Simulation summary

Formula, Symmetry, Case, Theory, Result, observed
Mg6CdO7, R-3m, on the lattice of Mg6ZnO7, hybrid DFT (HSE06), calculated bandgap energy 4.41 eV, -
Pt, Fm-3m, -, DFT (PBEsol), λep 0.522; mean free path of electrons at 300 K 6.017 nm, "electron–phonon coupling constant = 0.6 (empirical, from tunnelling, Tc and specific heat)"
Ga4AlBP6, "P3m1, No. 156", -, GFN1-xTB (tight binding), compression modulus 78 GPa, -
Al2ZrO5 (aluminum zirconium oxide), "Cmcm, No. 63", +1% biaxial strain in the (001) plane, OFR2, volume per atom 11.2 Å³ per atom, -